Simulation summary

clean Ta(110), etch step HBr(g) → Br (on 3 Ta) + H (on 3 Ta) (HBr breaking its H-Br bond), 1.23 nm² cell; r²SCAN+rVV10 (remark: not checked against measurements); energy of reaction ΔEr for the same dissociation to the most energetically favorable product found (referenced to separated reactants, bonding not necessarily as written) -4.16 eV